Calculated properties

With HSE06, we obtain for B(Ga) in ordered Ga0.125Al0.875N (space group Cm) (an ordered alloy) (remark: the host's gap may be too narrow) a (1+/0) level relative to the valence band maximum of 0.49 eV and a (1+/0) level's depth below the conduction band minimum of 4.74 eV.
Calculations on Br on S's site in stibnite Sb2S3 (space group Pnma) (on the 4c site with 3 Sb neighbours at a mean 2.75 Å, with the pure elements as reservoirs) with HSE06 (remark: not checked against measurements) yield a formation energy with the Fermi level at midgap of -0.37 eV, a thermodynamically stable charge state at E_F = E_VBM + E_g/2 of 1 e, a defect formation energy of the +1 charge state for E_F at the valence band edge of -1.29 eV and a defect formation energy of the -1 charge state for E_F at the valence band edge of 1.67 eV.
With r2SCAN, we obtain for Hf0.5Zr0.5O2 with the tetragonal P42/nmc structure (clamped to the polar phase's (101) plane at -1% biaxial strain, in its own lowest orientation, one quasi-random Hf16Zr16O64 cell) (remark: the same calculation in r2SCAN+rVV10 missed its lab check) a relative energy with respect to the ferroelectric Pca2_1 film of 58.8 meV per formula unit.
Calculations on gaseous SbH2(NEt2)⁻ (doublet, anion of: (diethylamido)dihydridoantimony) with ωB97X-D3(BJ) (remark: the ion is at best metastable) yield a length of the shortest bond between central Sb and ligand H of 1.722 angstrom, a max. central atom-ligand distance d(Sb-H) of 1.814 angstrom, a Sb–N distance of 2.333 angstrom, a H–Sb–H angle of 84 degrees, a smallest angle subtended at antimony by its hydrogen and nitrogen neighbours of 82 degrees and a widest H–Sb–N angle of 136 degrees.
Calculations on one Ta atom on free-standing monolayer h-BN with a single B vacancy, at 4% biaxial tension with rev-vdW-DF2 on r2SCAN+rVV10 geometries (remark: the same calculation in r2SCAN+rVV10 missed its lab check) yield a binding energy at the most stable site, relative to the free atom (positive = bound) of 12.09 eV, a transition-state energy relative to the isolated atom, for passage through the sheet of -11.94 eV, an energy relative to an adatom on the pristine sheet at its deepest site of -11.10 eV and a saddle-point energy for permeation through the sheet, relative to an adatom on the pristine sheet of -10.95 eV.
With DD-PBE0 on HSE06 geometries, we obtain for the Ca(Al)-Ca(Al) associate in corundum (alumina) (charge -1, spin 1/2, about C1 symmetry, nucleus: Al with 6 O at 1.84 to 1.99 Å, 1.85 Å from the atom with the most spin) a ²⁷Al C_Q of 2.74 MHz and a spin density integrated over the atom's Voronoi cell of -0.002 electrons.
With r2SCAN, we obtain for cobalt aluminide (space group Pm-3m) (in tension along [110], other stresses relaxed) (remark: run without spin, though a magnetic state lies lower at the highest stress; past the first instability in r2SCAN) a minimum eigenvalue of the acoustic tensor at 12.5% tensile strain of -6.5 GPa and a minimum eigenvalue of the acoustic tensor at 20% tensile strain of -34.5 GPa.
Calculations on Mo on Ge's site in rutile GeO2 (space group P42/mnm) (charge 0, spin 1, about D2h symmetry, nucleus: Ge with 6 O at 1.88 to 1.90 Å, 3.45 Å from the atom with the most spin, mean of 4 alike) with DD-PBE0 on HSE06 geometries (remark: the isotropic part lacks core polarization) yield an isotropic component of the germanium-73 hyperfine tensor of -4.91 MHz and an anisotropic ⁷³Ge hyperfine coupling constant b (A∥ = a + 2b) of -0.19 MHz.
With PW6B95-D3(BJ)//ωB97X-D3(BJ), we obtain for the reactant complex of the gas-phase protolysis Ru(Me-amd)2(CO)2 + H2O2 → Ru(Me-amd)(OOH)(CO)2 + HMe-amd (singlet; HMe-amd: N,N'-dimethylacetamidine, Me-amd: N,N'-dimethylacetamidinate) (remark: not checked against measurements) a ΔH(298 K) relative to separated reactants of -30.7 kJ/mol.
With r2SCAN, we obtain for W on Hf's site next to Y on Hf's site in HfZrO4 (space group Pc) (an ordered alloy, in its lowest form at each charge) (remark: the supercell may bias an open shell's anisotropy; not checked against measurements) a lowest eigenvalue of the elastic dipole tensor in charge state -1, with the Fermi level at the VBM (positive for lattice expansion) of 3.7 eV, a P_2 (principal elastic dipole components ordered P_1 ≤ P_2 ≤ P_3, positive = expansive), q = -1, E_F = E_VBM of 7.0 eV and a maximum eigenvalue of the elastic dipole tensor P_ij for q = -1 and E_F = E_VBM (positive = expansive) of 10.5 eV.
Calculations on P-4m2 InAlP2 doped with 1.4×10²¹ cm⁻³ Mg (12.5% of the Al sites) (ordered alloy, periodic array of neutral dopants, at the undoped r2SCAN lattice) with r2SCAN (remark: not checked against measurements) yield a SOC-induced change in E_VBM − E_F (undoped host, rigid-band approximation, same hole concentration) of 0.026 eV.
Calculations on the band of the bend of CH bonded to two C and Pt (mixed with the C-C stretch of CH bonded to two C and Pt; antisymmetric deformation of CH3 bonded to Pt; the highest in wavenumber of 5 such; one mode per cell) at the reacting site after the step Pt(MeCp)Me3 → C9H15Pt* + H* (Pt(MeCp)Me3 dissociates at a C-H bond of the ring's methyl) on Ru(0001) with 0.25 ML of O in hcp hollows, (2×2) (1.0 nm² cell) with rev-vdW-DF2 (remark: such values missed their lab check in r2SCAN+rVV10; the product may have lower forms) yield a wave number (harmonic) of 1401 cm-1.
Calculations on the reaction Sn* + 4 F* + 2 Zn(C2H5)2(g) → Sn vacancy + SnF2(C2H5)2(g) + 2 ZnF(C2H5)(g) at a top Sn atom (originally bonded to 6 F) on (001) facet of SnF4 (1.65 nm² cell) with ωB97M-V//r2SCAN+rVV10 (remark: r2SCAN+rVV10 missed its lab check on which materials etch) yield a ΔE_rxn per atom removed (overall reaction) of 2.70 eV.
With HISS, we obtain for Te on Si's site next to Te on Si's site in diamond cubic Si (space group Fd-3m) (net spin 1 μB at charge +1 and 0 μB at charge 0) (remark: depends on the cell's size; such values missed their lab check) a lattice relaxation energy in charge state +1, starting from the relaxed structure of charge state 0 of 0.01 eV, a Huang-Rhys parameter for charge state +1, from the relaxed geometry of charge state 0 of 1.2, an effective phonon energy ħΩ in charge state +1, along the +1/0 configuration coordinate of 12 meV, a lattice relaxation energy in charge state 0, starting from the relaxed structure of charge state +1 of 0.01 eV, a Huang-Rhys parameter for charge state 0, from the relaxed geometry of charge state +1 of 1.1 and an effective phonon energy ħΩ in charge state 0, along the +1/0 configuration coordinate of 11 meV.
With PBEsol, we obtain for interfacial diffusion of Si at the Rh(111)/β-Si3N4(0001) coincidence interface (matched at 25:3 surface cells, rotated by 30°, Si3N4 strained by 2% and 2%) (remark: the same calculation in r2SCAN missed its lab check; an idealized interface) a segregation energy relative to the most stable site in bulk Rh (negative = favourable) of -0.86 eV.
Calculations on a C atom (bonded to H, 2 C and Co; one of 5 alike) of intact adsorbed CoCp(CO)2 on pristine β-Si3N4(0001) (coverage 0.67 per nm²) with r2SCAN ΔSCF on r2SCAN+rVV10 geometries (remark: not checked against measurements; the surface is metastable, as it has a lower form) yield a core-level C 1s binding-energy shift (relative to C bonded to H, 2 C and Co in gaseous CoCp(CO)2) of -0.53 eV, an initial-state part of the C 1s shift (relative to C bonded to H, 2 C and Co in gaseous CoCp(CO)2) of 0.62 eV and a final-state (screening) part of the C 1s shift (relative to C bonded to H, 2 C and Co in gaseous CoCp(CO)2) of -1.15 eV.
Calculations on an isolated O2 molecule on free-standing graphene with a di-vacancy rimmed by 4 substitutional N atoms with rev-vdW-DF2 on r2SCAN+rVV10 geometries (remark: r2SCAN+rVV10 missed its lab check on the few such cases measured; one such state, which may not be the lowest) yield a relative energy of the dissociated chemisorbed state (free-gas reference) of -0.392 eV.
Calculations on Ir(Ga) in zincblende gallium phosphide (space group F-43m) (in its lowest form at each charge) with DD-r2SCAN (remark: not checked against measurements) yield a relaxation volume of the defect with charge +1, electron chemical potential at the VBM of -2.6 Å³, a ΔV_rel (q = +1, E_F = E_C) of -5.5 Å³, a lowest (most negative or least positive) strain derivative of the formation energy among defect orientations, (001) biaxial tension, charge state +1, Fermi level at the valence band maximum of -20 meV/%, a biaxial strain coefficient of the defect formation energy ((001) plane, tensile positive), highest value over all orientations, charge state +1, Fermi energy at the valence-band edge of 36 meV/%, a lowest slope of formation energy vs. tensile strain among defect orientations, uniaxial stress along [110], charge +1, Fermi level at the valence band maximum of -43 meV/% and a maximum strain derivative of the defect formation energy over orientations, uniaxial tension along [110], charge state +1, Fermi level at the VBM of 23 meV/%.
With r2SCAN on PBEsol geometries, we obtain for Ta48Si12C40 in amorphous form (melt-quenched) (remark: some light atoms bonded to each other; a learned potential made the glass) an approximate Ta share of the PDOS at E_F of 86 %, an approximate Si share of the PDOS at E_F of 3 % and an approximate C share of the PDOS at E_F of 11 %.
With r2SCAN, we obtain for Al substituting for Ni at the coincidence interface of Si-terminated NiSi2(111) with Ti-terminated TiN(111) (one solute atom per 0.88 nm², matched at 7:12 surface cells, rotated by 10.9°, TiN strained by -2.8% and -2.8%) (remark: not checked against measurements; an idealized interface, with no sites tried inside the TiN; the conductor would break within itself first) an E_seg^surf for solute left on TiN after separation (reference: substitutional site in bulk NiSi2, negative if bound) of -0.52 eV.
Calculations on a C atom (in C2H4; bonded to 2 H and C, and to Rh of the surface; one of 2 alike) of the adsorbed product of the step Et* → CH2=CH2* + H* (earlier: Et is adsorbed alone) on bare Rh(111) (coverage 1.01 per nm²) with r2SCAN ΔSCF on r2SCAN+rVV10 geometries (remark: the product may have lower forms) yield a C 1s core-level binding energy relative to E_F (calibrated against one experimental peak) of 283.75 eV.
Calculations on Pd(In) in bixbyite indium oxide (charge 0, spin 1/2, on the In site with 6 O at a mean 2.18 Å, about Ci symmetry) with PBEsol on HSE06 geometries yield a net spin magnetization summed over all In sites of 0.02 electrons, a net spin magnetization summed over all O sites of 0.43 electrons and a net spin magnetization summed over all Pd sites of 0.55 electrons.
With HSE06//r2SCAN+rVV10, we obtain for the initially bare TiO2-terminated tetragonal SrTiO3(001) surface with 2 F in place of each of 5.0 O per nm² (1.21 nm² cell) (remark: a rebuilt layer, which a real surface needn't reach; the slab may be too thin) a vacuum level shift relative to the unmodified surface, referenced to the electrostatic potential deep in the slab of 0.80 eV.
With optB88-vdW//rev-vdW-DF2, we obtain for the reaction MoF6* + SiCl3* → MoF5* + SiCl3F* on Si-terminated hexagonal MoSi2(10-11) (remark: the same calculation in rev-vdW-DF2 missed its lab check; the surface itself rearranges; only an estimate, as no saddle converged; further bonds break past the saddle) an E_a relative to separately adsorbed reactants of 1.05 eV.